Simulation summary

With HSE, we obtain for Sr3CoIrO6 (C2/c) a calculated band gap of 1.74 eV.